DFT results

* trigonal SiO2 in P3_121, #152, α-quartz phase, sheared on the (0001) plane in the [-12-10] direction, remaining stresses relaxed to zero: DFT-r2SCAN (remark: the indices depend on the axes' setting, which may be turned 180° about c from the usual one; past the first instability in r2SCAN) relative change in shear-plane spacing at 14% shear strain -0.9 %, relative change in shear-plane spacing at 14.4% shear strain -0.9 %
* amorphous InGaZnO4 with a surface OH density of 6.9 nm⁻², reacted AlMe3 (split into C2H6Al (on O) and CH3 (on Ga)), θ = 0.86 nm⁻²: r2SCAN on r2SCAN+rVV10 geometries (remark: one small patch, and a learned potential made the glass; the surface is metastable, as it has a lower form; other products may be lower) change in the vacuum energy level from the adsorbate-free to the adsorbate-covered surface -0.04 eV
* surface-fluorinated monoclinic HfO2(-111) (F areal density 18.3 nm⁻²), one impact of a neutral 15 eV Ar atom, incident along the normal, aimed at a point 0.1 Å from the highest atom, which is F, on a line that passes 0.08 Å from F 1.8 Å above the top and 0.69 Å from Hf at the top, slab at 0 K, at the moment of the greatest force on the projectile: PBEsol on r2SCAN geometries (remark: not checked against measurements; one trajectory, not a mean) E_pot relative to the resting slab plus the isolated projectile 7.75 eV
* pristine Ru(0001), tricarbonyl(1,3-cyclohexadiene)ruthenium adsorbed on a full inhibitor layer of butylphosphonic acid (bound by BuPO3H2 → PC4H10O3* + ½ H2; 5.7 per nm²), less one molecule per cell,, 1.57 nm² supercell, gas pressure 10 Pa: transition-state theory on rev-vdW-DF2//r2SCAN+rVV10 (remark: not checked against measurements; the reference layer relaxed to a lower form; with estimated vibrations) lg θ_eq for molecular adsorption at 250 °C, with no reactions considered -10.9